Calculations on Mg5Cd2In5 (space group C2/m) with DFT (r2SCAN) yield a density of 5.57 g cm⁻³, an energy relative to competing phases of 30 meV per atom, an E_coh of 1.97 eV per atom and a N(E_F) of 0.37 per eV per atom.